DFT results

| Formula | Space group | System | Functional | Remark | Result |
|---|---|---|---|---|---|
| Al6AsPS4 | C2/m, no. 12 | fixed Sc6AsPS4 cell | r2SCAN+SOC | - | density of states within about 0.4 eV of the Fermi level 0.278 states/eV per atom |
| PtPdMg2Sr2Si4 | C222, no. 21 | - | GGA-PBEsol | - | density of states within about 0.4 eV of the Fermi level 0.353 states/eV per atom; shear modulus (Hill average) 53.89 GPa; Young's modulus (Hill average) 133.9 GPa; highest zone-centre vibration of the computed cell 404.3 cm⁻¹; energy of mixing from SrMgPdSi2 and SrMgPtSi2 in the I-4m2 structure -0.983 meV/atom; Poisson's ratio (Hill average) 0.243 |
| Pd6CuNiZn4 | I4/mmm | - | WC | - | density of states within about 0.4 eV of the Fermi level 0.618 states/eV per atom |
| Rh3Co3Nb2 | Fmmm, no. 69 | - | HSEsol | - | density of states within about 0.4 eV of the Fermi level 0.404 states/eV per atom; energy of mixing from NbRh3 and NbCo3 in the Pm-3m structure 44.07 meV/atom |
| Ti3Nb2HfN6 | P312, no. 149 | fixed HfNb2Mo3N6 cell | GGA-PBEsol | - | density of states within about 0.4 eV of the Fermi level 0.505 states/eV per atom |
| FeRh2In | R-3m | - | DFT-LDA | not the ground state | density of states within about 0.4 eV of the Fermi level 1.199 states/eV per atom; largest spin moment on one atom 3.160 μB |
| paramontroseite vanadium(IV) oxide | Pnma, no. 62 | (010) plane strained biaxially by +2.4%, remaining dimensions unchanged | r2SCAN meta-GGA | - | density of states within about 0.4 eV of the Fermi level 0.429 states/eV per atom; spin polarisation near the Fermi level 99.97 %; largest spin moment on one atom 0.943 μB; energy relative to the unstrained cell 7.176 meV/atom; mean in-plane stress, positive in tension 4.580 GPa |
| Mo3TaS4Se4 | P3m1, no. 156 | - | GFN1-xTB (tight binding) | doubtful: it relaxed to a cell whose proportions differ from the given one's by over 8% | density of states within about 0.4 eV of the Fermi level 0.306 states/eV per atom |
| Ga2Au2ScLa | C2/m, no. 12 | - | HSE06 hybrid DFT | - | density of states within about 0.4 eV of the Fermi level 0.371 states/eV per atom |
| NiIr5 | P4/mmm, no. 123 | - | DFT-LDA | - | density of states within about 0.4 eV of the Fermi level 1.124 states/eV per atom |
| AlIr2Sr2Si | P4mm, no. 99 | - | HSE06 hybrid DFT | - | density of states within about 0.4 eV of the Fermi level 0.411 states/eV per atom; highest zone-centre vibration of the computed cell 385.4 cm⁻¹ |
| HgCd3Sb4AsP3 | Cm, no. 8 | - | r2SCAN meta-GGA | - | density of states within about 0.4 eV of the Fermi level 0.367 states/eV per atom; highest zone-centre vibration of the computed cell 249.6 cm⁻¹; energy of mixing from Cd3HgSb4As4 and Cd3HgSb4P4 in the R3m structure 2.767 meV/atom |
| Ag4Se3 | I41/amd, no. 141 | - | GGA-PBEsol | - | density of states within about 0.4 eV of the Fermi level 0.360 states/eV per atom; elastic constant C11 52.33 GPa; elastic constant C12 32.76 GPa; elastic constant C13 54.41 GPa; elastic constant C33 103.1 GPa; elastic constant C44 -4.08 GPa |
| GaInCa6O2 | Fm-3m, no. 225 | - | r2SCAN meta-GGA | - | density of states within about 0.4 eV of the Fermi level 0.520 states/eV per atom; highest zone-centre vibration of the computed cell 335.9 cm⁻¹ |
| BeCa7 | P-6m2, no. 187 | - | GGA-PBEsol | - | density of states within about 0.4 eV of the Fermi level 1.200 states/eV per atom; highest zone-centre vibration of the computed cell 192.6 cm⁻¹ |
| SnAs3 | Pmm2, no. 25 | - | r2SCAN meta-GGA | - | density of states within about 0.4 eV of the Fermi level 0.360 states/eV per atom; highest zone-centre vibration of the computed cell 230.1 cm⁻¹ |
| Ag2B | Immm | - | r2SCAN meta-GGA | - | density of states within about 0.4 eV of the Fermi level 0.405 states/eV per atom; highest zone-centre vibration of the computed cell 299.3 cm⁻¹ |
| In6As2PSb3 | C2/m, no. 12 | - | TM | - | density of states within about 0.4 eV of the Fermi level 0.456 states/eV per atom |
| Ga4Au4ZrHfBa2 | Imm2, no. 44 | - | r2SCAN+SOC | - | density of states within about 0.4 eV of the Fermi level 0.375 states/eV per atom |
| TiMnAu4 | Cmmm | - | r2SCAN+rVV10 | - | density of states within about 0.4 eV of the Fermi level 0.373 states/eV per atom; spin polarisation near the Fermi level 19.64 %; largest spin moment on one atom 4.324 μB; energy of mixing from MnAu2 and TiAu2 in the I4/mmm structure -8.281 meV/atom |
| GeSn2 | P3m1 | - | HSE06 hybrid DFT | - | density of states within about 0.4 eV of the Fermi level 0.074 states/eV per atom |
| Ti3TaHf2N6 | R32, no. 155 | - | HSE12+SOC | - | density of states within about 0.4 eV of the Fermi level 0.247 states/eV per atom |
| Rh2PdAuNi4Ge4 | I4mm | - | r2SCAN meta-GGA | - | density of states within about 0.4 eV of the Fermi level 0.299 states/eV per atom |
| Al2Pt2AgLa | Cccm, no. 66 | - | PBEsol+SOC | doubtful | density of states within about 0.4 eV of the Fermi level 0.559 states/eV per atom |